Computed values

1. C diffusion along the coincidence-site-lattice interface between Ir(111) and Ta-terminated WC-structured TaN(0001), commensurate 16:13 interface supercell, rotated 13.9°, TaN strained 2.7%/2.7%: PBEsol (remark: the same calculation in r2SCAN missed its lab check; an idealized interface) carbon interstitial migration energy in the [$\bar{1}$01] direction 2.69 eV, carbon interstitial migration energy in the [1$\bar{2}$1] direction 2.69 eV
2. C diffusion along the Σ7 (21-30)[0001] symmetric tilt grain boundary in hcp Ru: RPBE (remark: the same calculation in r2SCAN missed its lab check) carbon interstitial migration energy in the [0001] direction 0.68 eV, carbon interstitial migration energy in the [4$\bar{5}$10] direction 1.68 eV